Computed values

According to rev-vdW-DF2, the sulfur atom adsorbed on the Si termination of IrSi(011) (cell axes with b < a < c, 1.3 S/nm², most stable site) has a height of S above the clean surface's top atoms of 1.15 Å, a distance from S to the nearest Si of 2.18 Å, a distance from S to the nearest Ir of 2.42 Å and a Bader charge of S of -0.69 e.